First-principles data

## O vacancy with added Cl near the amorphous HfO2/amorphous SiO2 interface, 0.3 Å from interface 1 on the amorphous HfO2 side
hybrid DFT (HSE06) results
remark: one site in one model; this method missed its lab check
isotropic 177Hf hyperfine splitting constant of the atom bearing the most spin density, in the 0 charge state: -37.8 MHz

## an O vacancy near the interface of amorphous La2O3 on amorphous HfO2, 1.3 Å into the amorphous HfO2 from interface 1, at a site bonded to 3 Hf + 1 La
hybrid DFT (HSE06) results
remark: one site in one model; this method missed its lab check
isotropic 177Hf hyperfine splitting constant of the atom bearing the most spin density, in the -1 charge state: 23.9 MHz